Crystal; System; Theory; Remark; Log10 of the defect's diffusivity in cm²/s (charge +1, at 100 °C); Log10 of the defect's diffusivity in cm²/s (charge +1, at 200 °C); Log10 of the defect's diffusivity in cm²/s (charge +1, at 300 °C); Log10 of the defect's diffusivity in cm²/s (charge +1, at 400 °C)
low-density a-InGaZnO4 (4.75 g/cm³) with interstitial H; 168-atom cell, configuration 5; DD-PBE0 + transition-state theory with r2SCAN prefactors; "a learned potential made the glass; the activation energy is too high, to judge by measurements"; -21.8; -17.4; -14.6; -12.6